Computed values

Formula, Space group, System, Method, Remark, Result
OH⁻-induced splitting of Zr(OH)₃-OZr(OH)₃ (ZrO₂ model cluster) at its Zr–O bond under aqueous conditions, -, "3 additional explicit water molecules, 1 M etchant, hydrolysis", B3LYP-D4/C-PCM, "this method missed its lab check; the metal has fewer neighbors than in many solids, so may react far more easily than its film; the metal may hold too few waters; ωB97M-V's barriers on metals are below measured ones; forms with a further bridge, which can be much lower, were left out", Gibbs energy rise at 25 °C (between the two points that set ωB97M-V's barrier) 46.2 kJ/mol
MgO, Fm-3m, "O PKA, struck atom bonded to 6 Mg, 42.8 eV transferred, single event, 184 atoms per cell, 0 K, initial momentum along [0.2 -0.44 1], 26° off the direction to a bonded atom, Mg lying 4.6 Å downrange at a lateral offset of 0.8 Å", r²SCAN molecular dynamics, -, kinetic energy of the struck atom (at 2.48 fs) 40.26 eV; kinetic energy of the struck atom (at 3.98 fs) 34.29 eV; kinetic energy of the struck atom (at 5.54 fs) 24.64 eV; kinetic energy of the struck atom (at 8.63 fs) 18.59 eV; kinetic energy of the struck atom (at 12.36 fs) 16.75 eV; kinetic energy of the struck atom (at 18.88 fs) 7.84 eV
(111)-oriented silicon in which every top surface atom carries one H atom, -, "etch step (*Si)3Si• + HCl(g) → (*Si)3SiCl + H(g) (the dangling bond taking Cl from HCl), cell area 1.15 nm²", RPBE//r²SCAN+rVV10, r2SCAN+rVV10 missed its lab check on barriers; semilocal DFT tends to lower or remove radicals' barriers, activation barrier (from the adsorbed state) 0.86 eV; transition-state energy (relative to the separated reactants) 0.83 eV; reverse barrier (from the adsorbed products) 0.23 eV
gas-phase reaction Si(CH3)3(OCH3) + HOSiH2OSiH2OH → Si(CH3)3(OSiH2OSiH2OH) + CH3OH, -, second reactant: a molecular model of a pair of neighbouring silanols; surface modeled: silica, ωB97X-D3(BJ), -, Si-O distance (new bond in the first product) 1.66 Å; Si-O Mayer bond order (new bond in the first product) 1.02; H-O distance (new bond in the first product) 0.96 Å; H-O Mayer bond order (new bond in the first product) 0.93; Hirshfeld charge on the Si at the reaction site in the first product 0.45 e; H-O distance (new bond in the second product) 0.96 Å
dissociation of gaseous GaH₂(PH₃)⁻ into GaH₂⁻ and PH₃, -, -, ωB97M-V//ωB97X-D3(BJ), not checked against measurements, dissociation energy at 0 K 0.21 eV
SiO₂ on Si₀.₅Ge₀.₅(001) coherently strained to Si, -, "Si dangling bond (backed by two Si and one Ge, a centre of the Pb family) with B in place of the Si near the interface, d_int = 0.9 Å (in Si₀.₅Ge₀.₅, from interface #1)", HISS, one site in one model; not checked against measurements, passivation reaction energy (negative if exothermic) exchanging atoms with α-rhombohedral B and Si (Fermi level at mid-gap of Si0.5Ge0.5) 0.08 eV
aqueous [RuF4(H2O)2], -, "octahedral, triplet", ωB97M-V/SMD//B3LYP-D4 with 12 explicit outer waters, -, total intrinsic atomic orbital charge on the outer waters 0.33 e
bare AlN(10-10), -, "Si atom (in C3H9Si; bonded to 3 C, and to N of the surface) of the adsorbed product of the step SiMe3(NMe2) → SiMe3* + NMe2*, coverage 1.08 per nm²", HSE06 ΔSCF on r²SCAN+rVV10 geometries, "its lab check passed, but had no case like this; the product may have lower forms", "core-level Si 2p3/2 binding energy (from the vacuum level of the adsorbate-free surface, calibrated to one measured line) 105.76 eV"
layered hexagonal (held flat) AlN with Zn on 6.25% of the cation sites and Mo on 2.08% of the cation sites, -, "stress-free, one quasi-random Al44Zn3MoN48 cell", r²SCAN+rVV10, -, volume per cation site 19.74 Å³; c/a ratio 1.271
non-crystalline Al₂O₃, -, "one He atom, at the diffusion-path bottleneck for a single cell, surrounding ring of 5 Al and 5 O, nearest atom of the undisturbed glass 1.58 Å from the centre, closest gas–glass pair He–Al at 1.74 Å", rev-vdW-DF2 on r²SCAN+rVV10 geometries, not checked against measurements; a learned potential made the glass; bonds of the glass change, "barrier to permeation (highest point of the easiest path through the glass, relative to the free gas) 2.15 eV; barrier to diffusion (highest point of the easiest path through the glass, relative to the lowest site) 2.00 eV"
"MoF6 adsorbed on hydroxylated bixbyite Y2O3(111), with 3.1 bridging OH per nm²", -, "coverage 0.52 per nm², intact", RPBE-D3//r²SCAN+rVV10, not checked against measurements; a bond of the surface opens, adsorption energy (negative if bound) -3.16 eV
Cl at the Σ9 (221)[1-10] symmetric tilt boundary in face-centred cubic Ir, -, "taking the place of iridium atoms, 1.13 solute atoms per square nanometre", PBEsol + Landauer transport, the same calculation in r2SCAN missed its lab check on pure metals' clean boundaries; may not be converged, specific resistance added to the clean boundary's 0.049 fΩ m²; specific resistance 0.659 fΩ m²; mean electron reflection probability 56.6 %; Landauer conductance per area 0.8583 ×10¹⁵ S/m²
wurtzite-type AlN with lutetium substituted on 8.33% of the cation sites, -, "0 GPa, Al₄₄Lu₄N₄₈ quasirandom supercell, single configuration", HSE06, -, longitudinal sound speed along c at open circuit 9.38 km/s
wurtzite GaN, -, "gallium-site arsenic (AsGa), with 1 × 10²⁰ cm⁻³ of charge-neutral defects", PBEsol (partly with r²SCAN force constants) + T-matrix and Boltzmann transport, the same calculation in r2SCAN missed its lab check, mean phonon-defect scattering rate (1 THz) 0.23 ns⁻¹; mean phonon-defect scattering rate (1.5 THz) 1.4 ns⁻¹; mean phonon-defect scattering rate (2 THz) 6.9 ns⁻¹; mean phonon-defect scattering rate (3 THz) 120 ns⁻¹; mean phonon-defect scattering rate (4 THz) 64 ns⁻¹; mean phonon-defect scattering rate (6 THz) 50 ns⁻¹
dissociation step CH(a) → C(a) + H(a) on Mo(110) with a pre-existing adlayer of 10.7 O atoms per nm², -, supercell area of 1.12 nm², harmonic transition-state theory on RPBE//rev-vdW-DF2, "the layer rearranges into a lower form than its reference; the layer has a lower arrangement that the search missed; the layer rearranges into a higher form than its reference, and a lower one may exist", "log10 of the backward rate constant in s⁻¹ (300 °C, per site at unit coverages) 3.5"
the gas-phase dissociative ionization e⁻ + GaMe2(NH2) → GaMe(NH2) + CH3⁺ + 2 e⁻, -, -, CCSD(T)//ωB97X-D3(BJ), not checked against measurements, thermochemical threshold energy at 0 K 13.12 eV
β-ZrF₄ (-111) surface, -, "reaction Zr(TMEDA)* + 4 F* → Zr vacancy + ZrF4(TMEDA)(g) (TMEDA = tetramethylethylenediamine) at a top Zr atom (originally bonded to 6 F), 1.80 nm² supercell", RPBE//r²SCAN+rVV10, not checked against measurements, desorption energy of the etch product -0.58 eV
CsCl-type NiAl(110) with one adsorbed Ni atom per cell, -, 93 Å² surface cell, r²SCAN, not checked against measurements, fraction of reflected electrons that keep their in-plane wavevector 0.86; fraction of electrons reflected into another band 0.07
fluorinated w-ZnO(10-10) (11.9 F/nm²), -, "reaction Zn* + F* + Si(CH3)3(OCH3)(g) → Zn(OCH3)* + SiF(CH3)3(g) at a top Zn atom (originally bonded to 4 F and 1 O), 1.34 nm² supercell", ωB97M-V//r²SCAN+rVV10, "not checked against measurements; the surface is metastable, as it has a lower form", reaction energy of the ligand's uptake -0.58 eV
gas-phase reaction Ni(CO)3(thf) → Ni(CO)3 + THF, -, thf: tetrahydrofuran, a collision-limit estimate on CCSD(T)//PBE0-D3(BJ), not checked against measurements, log10 of an upper bound on the high-pressure rate constant in s⁻¹ (200 °C) 11.8; log10 of an upper bound on the high-pressure rate constant in s⁻¹ (300 °C) 12.9
ZrIr, Cmcm, -, GGA-PBEsol, not checked against measurements, electron-phonon coupling constant λ 0.209; transport electron-phonon coupling constant λ_tr (along a) 0.229; transport electron-phonon coupling constant λ_tr (along b) 0.227; transport electron-phonon coupling constant λ_tr (along c) 0.199; logarithmic average phonon energy ω_log 11.8 meV
Σ17(334)[1-10] STGB in fcc Au, -, -, PBEsol + spin-orbit coupling + Landauer transport, the same calculation in r2SCAN missed its lab check; a lower structure may exist; may depend on the cell's size; the boundary changed form in its last relaxation, specific resistance 0.223 fΩ m²; mean electron reflection probability 15.8 %; Landauer conductance per area 0.7097 ×10¹⁵ S/m²
a free-standing (111) film of 5 cation layers cut from polar orthorhombic (Pca21) ZrO2, -, "polar axis c, with 1 H2O taken up on each face and 1 × (H⁺ taken off on the positive face and H⁺ added on the negative face) per 46 Å² cell", r²SCAN+rVV10, not checked against measurements, effective coordination number in cation layer 1 (counted from the polarization's positive face) 6.0; effective coordination number in cation layer 2 (counted from the polarization's positive face) 6.7; effective coordination number in cation layer 3 (counted from the polarization's positive face) 6.8; effective coordination number in cation layer 4 (counted from the polarization's positive face) 6.6; effective coordination number in cation layer 5 (counted from the polarization's positive face) 6.3
wurtzite AlN with Mg on 25% of the cation sites and Ta on 12.5% of the cation sites, -, "(0001) film at -2% biaxial strain, one quasi-random Al30Mg12Ta6N48 cell", r²SCAN, not checked against measurements, longitudinal sound speed along c at open circuit 8.33 km/s